DFT results

1. SrCu3SbO5 (P2221): r2SCAN meta-GGA magnetization M 0.00 μB/atom